tetragonal AgAcPH in No. 129 / r2SCAN+SOC / theoretical band gap: 0.26 eV
tetragonal CuHg2AlS4 in No. 82 / r²SCAN / density: 5.891 g/cm³ / mean distance to the nearest neighbour: 2.349 Å / lattice constant a: 5.652 Å / lattice constant c: 10.94 Å / mean distance from the Al site to its 4 nearest neighbours: 2.267 Å
Pd3Cu in P63/mmc / HSEsol+SOC / lowest optical phonon at the zone centre (negative if imaginary): 81.36 cm⁻¹
cubic RuNiAg2 in No. 225 / PBEsol / theoretical band gap: 0.00 eV
tetragonal ordered Mg0.5Zn0.5O in No. 115, (001) biaxial strain, ε = -4.5% / HSE06 / theoretical band gap: 3.40 eV [experiment: Mg0.5Zn0.5O (alloy): band gap 4.5 eV (film)]
orthorhombic BiMoN3 in No. 63, (001) biaxial strain, ε = -2% / r²SCAN (remark: without LO-TO splitting) / top optical phonon: 894 cm⁻¹
tetragonal Pb2CdSnTe4 in No. 99 / PBEsol (remark: without LO-TO splitting) / top optical phonon: 118 cm⁻¹
thortveitite (Sc2Si2O7) in C2/m / TASK / theoretical smallest direct gap: 5.888 eV
rhombohedral Cs3WO3F3 in No. 146 / r²SCAN / shear modulus (Hill average): 9.29 GPa / Young's modulus (Hill average): 25.47 GPa / elastic constant C11: 45.13 GPa / elastic constant C12: 31.24 GPa / elastic constant C13: 26.53 GPa / elastic constant C33: 39.09 GPa
trigonal CaRhO6I in No. 149 / LDA (remark: doubtful) / hole mass (harmonic mean over directions): 2.720 m_e
trigonal Fe3AlNi2 in No. 156 / PBEsol (remark: doubtful) / lowest optical phonon at the zone centre (negative if imaginary): 87.94 cm⁻¹
tetragonal MgInZr8Ag2 in No. 139 / HISS / theoretical band gap: 0.00 eV
orthorhombic ScZnGaGe in No. 47 / PBEsol / Poisson's ratio (Hill average): 0.297 / longitudinal speed of sound in a polycrystal: 4.733 km/s / transverse speed of sound in a polycrystal: 2.543 km/s / elastic Debye temperature: 332.9 K
triclinic KBr3 in No. 2 / B1WC / theoretical band gap: 2.61 eV
orthorhombic ordered KLi2As0.5Sb0.5 in No. 25 / PBEsol+D3(BJ) / hole mass (harmonic mean over directions): 0.358 m_e
tetragonal MoCo2NiAl2 in No. 107 / HSE06 (remark: doubtful: it relaxed to a cell whose proportions differ from the given one's by over 8%) / density of states within about 0.4 eV of the Fermi level: 0.274 states/eV per atom / spin polarisation near the Fermi level: 2.41 % / largest spin moment on one atom: 1.805 μB / energy of mixing from MoNi3Al2 and MoCo3Al2 in the P4/mmm structure: -183.8 meV/atom